Simulation summary

[r2SCAN] Si (Fd-3m), germanium on the silicon site at the undissociated screw dislocation, Burgers vector 1/2⟨110⟩, line along ⟨110⟩, core structure: glide set, reconstructed with a double period, one defect per 15.4 Å of line: dNN(Ge) at the dislocation core, q = 0 = 2.40 angstrom, Loewdin partial charge of the germanium atom at the dislocation core, for overall defect charge 0 = -0.09 e, core-centre distance of the minimum-energy site, charge 0 = 2.8 angstrom, percentage excess in Voronoi volume, in the pristine core, at its preferred site in charge state 0 = 4.8 %
[r2SCAN] InP (F-43m), germanium on the indium site at the undissociated screw dislocation, Burgers vector 1/2⟨110⟩, line along ⟨110⟩, core structure: glide set, reconstructed with a double period, one defect per 16.7 Å of line: dNN(Ge) at the dislocation core, q = +1 = 2.39 angstrom, Loewdin partial charge of the germanium atom at the dislocation core, for overall defect charge +1 = 0.09 e, core-centre distance of the minimum-energy site, charge +1 = 1.6 angstrom, percentage excess in Voronoi volume, in the pristine core, at its preferred site in charge state +1 = 10.8 %
[r2SCAN] single Ge impurity in OSG (SiCOH) with a CH3/Si ratio of 1, charge 0, mean over cells' lowest sites (remark: this method missed its lab check; the glass is a bond-switching model): d_min(Ge–X), X = any neighbouring atom = 1.55 angstrom